First-principles data

Pb7Sc3 in No. 65 / PBEsol / elastic Debye temperature 163.5 K
CoRhMnGe in No. 216 / r2SCAN / elastic Debye temperature 417.5 K
GaAl4N5 in Imm2, on the lattice of InAl4N5 / PBEsol / elastic Debye temperature 815.2 K
MoTi in No. 12 / PBEsol / elastic Debye temperature 327.9 K
Pd2HfO6 in No. 162 / vdW-DF / elastic Debye temperature 491.7 K
CdCaAs in No. 12, fixed CaZnAs cell / PBEsol / elastic Debye temperature 206.5 K
NbAu in P4/mmm / HSE06 / elastic Debye temperature 308.2 K
Mg2CuAlTe4 in I-42m / PBEsol / elastic Debye temperature 203.9 K
Al3In4Sb4As3 in No. 44 / PET-OMat-S (machine-learned potential) / elastic Debye temperature 236.8 K
Nb2PdS4 in C2/m / r2SCAN / elastic Debye temperature 276.0 K
La4SbP2Se in No. 10 / PBEsol / elastic Debye temperature 283.6 K
Mo4NiNb in No. 65 / HSE06 / elastic Debye temperature 373.7 K